Calculated properties

Imma Zn2SnO4(001) [spinel (100)] on Fm-3m MnO(100) by r2SCAN+rVV10 with HSE06 band edges → band offset VBM(Zn<sub>2</sub>SnO<sub>4</sub>) − VBM(MnO) -1.07 eV, band offset CBM(Zn<sub>2</sub>SnO<sub>4</sub>) − CBM(MnO) -1.26 eV
N in place of Si at the interface of C49-TiSi2(131) on Si(111), 1.3×10¹⁴ per cm² by HSE06 (remark: another sort of site lies lower; a nearly equal site gives another shift; this method puts another site lower; an idealized interface; the same calculation in r2SCAN failed its lab check) → E(Si site, interior of Si) − E(main interface site) 1.56 eV, solute energy relative to the main interface site (Si site, third atomic layer on the Si side) 0.60 eV, E(Si site, 2nd atomic layer of Si) − E(main interface site) -0.13 eV, relative energy of the interface interstitial (main interface site as zero) -1.11 eV, substitutional site energy on the Si site at the interface, relative to the main interface site 0.00 eV, relative energy of a dopant substituting for Si in bulk C49-TiSi<sub>2</sub> (main interface site = 0) 1.50 eV
Cd<sub>0.25</sub>Mg<sub>0.75</sub>S<sub>0.3125</sub>Se<sub>0.6875</sub>/In<sub>0.375</sub>Ga<sub>0.625</sub>As<sub>0.8125</sub>Sb<sub>0.1875</sub> interface, (110) orientation, at the in-plane lattice constant of InP by HSE06 with spin–orbit coupling → band offset VBM(Cd<sub>0.25</sub>Mg<sub>0.75</sub>S<sub>0.3125</sub>Se<sub>0.6875</sub>) − VBM(In<sub>0.375</sub>Ga<sub>0.625</sub>As<sub>0.8125</sub>Sb<sub>0.1875</sub>) -1.909 eV, calculated E<sub>g</sub>(Cd<sub>0.25</sub>Mg<sub>0.75</sub>S<sub>0.3125</sub>Se<sub>0.6875</sub>) 3.036 eV, calculated E<sub>g</sub>(In<sub>0.375</sub>Ga<sub>0.625</sub>As<sub>0.8125</sub>Sb<sub>0.1875</sub>) 0.523 eV
PdSe<sub>2</sub>/MoTeS vdW heterojunction by r2SCAN+rVV10 with HSE06 band edges (remark: this method failed a lab check: barrier for holes) → band offset VBM(MoTeS) − VBM(PdSe<sub>2</sub>) -0.200 eV